Q: What does r2SCAN+rVV10//rev-vdW-DF2 give for the reaction Si(CH3)2(N(C(CH3)(NCH(CH3)2))(CH(CH3)2))* → iPr-amd* + Si(CH3)2* on Co(0001) (iPr-amd: N,N'-diisopropylacetamidinate) (remark: not checked against measurements)?
A: The ΔE$_r$ (each adsorbed species calculated separately) is -0.32 eV.

Task: estimate the HISS result for the $\mathrm{V_{N}}$-$\mathrm{O_{N}}$ complex in gallium mononitride (total magnetic moment 1 μB for q = +1 and 0 μB for q = 0).
Answer: configuration-coordinate difference ΔQ between the q = +1 and q = 0 equilibrium geometries 2.98 amu^½ Å and largest atomic displacement between the +1 and 0 charge states 0.16 angstrom

Task: estimate the ωB97M-V/SMD//B3LYP-D4 result for the first transition state for acid hydrolysis with H$_3$O⁺ of the SiGe cluster model SiH$_2$(GeH$_3$)-OH at its Si-O bond, in water (3 further explicit waters, etchant at 1 mol/L, associative path; at this point: Si-O forms and H transfer).
Answer: WBI(Si–O_leaving) 0.58, IAO partial charge of the central Si 0.85 e, IAO charge on the leaving O -0.77 e and Wiberg bond index (WBI) for the incipient Si–O bond 0.12

Q: What does ωB97X-D3(BJ) give for the gas-phase ligand exchange SiCl(CH3)3 + SiCl(CH3)3 → SiCl2(CH3)2 + Si(CH3)4?
A: The ΔS of reaction at 1 bar and 298 K is -10.4 J/(mol K) and the ZPE correction to ΔH$_{rxn}$ is -0.2 kJ/mol.

Q: What does HSE06//r2SCAN+rVV10 give for initially bare InP(110), after adsorbing 2.7 Cl per nm² (1.47 nm² cell) (remark: a rebuilt layer, which a real surface needn't reach; r2SCAN+rVV10 missed its lab check on level shifts)?
A: The change in vacuum level on surface modification, aligned to the potential in the slab interior is 1.06 eV.

Task: estimate the RPBE + harmonic transition-state theory on rescaled r2SCAN geometries and vibrations result for Ar diffusing interstitially in iridium(IV) oxide in P4$_2$/mnm (along the fastest direction [001], Ar pressure of 1 bar, assuming a dilute solution and no compound formation) (remark: not checked against measurements; the small cell strains the saddle, raising its energy).
Answer: common logarithm of the permeability coefficient in atoms per metre per second at 100 °C -114.7, common logarithm of the permeability coefficient in atoms per metre per second at 400 °C -57.0 and common logarithm of the permeability coefficient in atoms per metre per second at 800 °C -30.2

Q: What does RPBE on rescaled r2SCAN geometries give for a free-standing 2.05 nm diameter [0001] nanowire of MoP in P-6m2 (73 atoms per repeat, as Mo37P36, 300 K, current along the wire) (remark: not checked against measurements; functionals differ widely on its moments; its moments gain little, and may vanish with more k-points)?
A: The ballistic conductance G with a rigid -0.2 eV shift of the Fermi level is 21.3 G₀, the ballistic conductance G with a rigid -0.1 eV shift of the Fermi level is 17.7 G₀, the ballistic conductance G with a rigid +0.1 eV shift of the Fermi level is 19.9 G₀ and the ballistic conductance G with a rigid +0.2 eV shift of the Fermi level is 17.8 G₀.

Q: What does PW6B95-D3(BJ)//ωB97X-D3(BJ) give for the product complex of the gas-phase protolysis Ir(CH2CHCHCH2)Cp + HI → Ir(CH2CHCHCH2)I + CpH (singlet state) (remark: not checked against measurements)?
A: The relative enthalpy at 298 K (vs. separated reactants) is -57.2 kJ/mol.

Task: estimate the r2SCAN on HSE06 geometries result for the $\mathrm{Zn_{Al}}$-$\mathrm{N_{O}}$ complex in α-aluminum(III) oxide (charge -1, spin 1/2, about C1 symmetry, nucleus: Al with 1 N at 1.86 Å and 5 O at 1.86 to 2.01 Å, 1.86 Å from the atom with the most spin) (remark: the isotropic part lacks core polarization).
Answer: isotropic component of the aluminum-27 hyperfine interaction -33.0 MHz and axial part b of the aluminum-27 hyperfine interaction (A∥ = A$_{iso}$ + 2b) 0.73 MHz

Task: estimate the PBE0-D3(BJ)/SMD//B3LYP-D4 result for the aqueous cleavage of the Ge-Si bond of Ge(SiH3)3-SiH3 (a cluster model of SiGe) by water (helped by NH3) (3 further explicit waters, etchant at 1 mol/L, an alternative to the lowest path found, direct path with no adduct) (remark: this method missed its lab check; ωB97M-V's barriers for Ge and SiGe are far above those from measured etch rates).
Answer: largest free energy barrier at 25 °C measured from the reactants or any preceding minimum 185.2 kJ/mol

Task: estimate the r2SCAN with semicore states result for an O atom (bonded to 3 Ga at 1.83 to 1.93 Å) in non-crystalline In-Ga oxide of metal composition In:Ga = 2:1 (quenched, defect-free, sample ID 3) (remark: such values missed their lab check; a learned potential made the glass).
Answer: C_Q(¹⁷O) 6.95 MHz

Task: estimate the TASK result for an As DB (neighbors: 2 Ga, 1 In) with H added, close to the interface between Al$_2$O$_3$ and In$_{0.5}$Ga$_{0.5}$As(110) (0.6 Å into the In$_{0.5}$Ga$_{0.5}$As from interface 1, its upper (110) face against Al$_2$O$_3$) (remark: one site in one model; one charge is only metastable; a lower structure may be missing; includes a wider rearrangement of the stack; the carrier is trapped on other atoms nearby; the same calculation in HSE06 missed its lab check).
Answer: +2/+1 trap level above the In$_{0.5}$Ga$_{0.5}$As valence band edge -0.25 eV

Q: What does HSE give for the $\mathrm{N_{O}}$-$\mathrm{Al_{Ge}}$ complex in alpha-quartz germanium(IV) oxide in P3$_1$21 (ground-state structure at each charge state q) (remark: depends on the cell's size; its two charges lie on unlike sites or axes; not checked against measurements)?
A: The dε(+1/0)/dP, referenced to the VBM is 98 meV/GPa and the pressure coefficient of the energy separation from the (+1/0) level up to the CBM is -42 meV/GPa.

Q: What does GGA-PBEsol give for the band of the antisymmetric N-C stretch of CH3 bonded to N (mixed with the rock of CH3 bonded to N; the lower in wavenumber of 2 such; 2 modes per cell) at the reacting site after the step Ti(NMe2)4 → Ti(NMe2)3* + NMe2* on (2×2)-O/Ru(0001), 0.25 ML in hcp hollow sites (in-plane cell area of 1.0 nm²) (remark: the product may have lower forms)?
A: The average length of the stretching bonds is 1.459 angstrom.

Task: estimate the r²SCAN result for an O atom (bonded to 4 Zn; 2.96 Å from the defect) at interstitial H (charge +1; as a hydroxyl; nearest metals Zn at 2.3 Å, Zn at 2.5 Å, In at 2.8 Å, In at 2.8 Å and In at 3.0 Å) in non-crystalline In-Zn oxide of metal composition In:Zn = 1:3 (remark: not checked against measurements; a learned potential made the glass; includes a lasting rearrangement of the glass; without the cell's charged background, about 0.2 eV higher per unit of positive charge; with the core hole its sign may differ).
Answer: ΔE$_B$(O 1s, initial state) with respect to the pristine-film O average -0.18 eV and initial-state O 1s core-level binding energy shift relative to the same atom in the defect-free structure -0.06 eV

Task: estimate the r²SCAN result for an O atom (bonded to 3 In and 1 Zn; 2.86 Å from the defect) at an O vacancy holding one H (charge -1; as H on metal; the missing O was bonded to 3 In and 1 Zn; nearest metals In at 1.9 Å, In at 2.1 Å, In at 2.6 Å, Zn at 2.7 Å and In at 2.9 Å) in non-crystalline In-Zn oxide of metal composition In:Zn = 2:1 (remark: not checked against measurements; a learned potential made the glass; it may ionize in a larger cell; metals trap two of the electrons, and in HSE06 such forms are almost never as stable as charge +1; without the cell's charged background, about 0.2 eV higher per unit of positive charge; with the core hole its sign may differ).
Answer: ΔE$_B$(O 1s, initial state) with respect to the pristine-film O average -0.01 eV and initial-state O 1s core-level binding energy shift relative to the same atom in the defect-free structure -0.33 eV